Calculations on Sn3Ga16Zn5SbAs23 (P1) with r2SCAN meta-GGA yield a Young's modulus of 92 GPa.

Calculations on Li15CuNi4P8O32 (P1) with r2SCAN+U yield a Young's modulus of 80 GPa.

Calculations on Ni16Nb6Ge3As4 (R-3m) with r2SCAN meta-GGA yield a Young's modulus of 212 GPa.

With r2SCAN meta-GGA, we obtain for CuNi40IrTe32 (Pm) a Young's modulus of 83 GPa.

Calculations on CsRb2VSe3S (Pnma) with r2SCAN+rVV10 yield a Young's modulus of 26 GPa.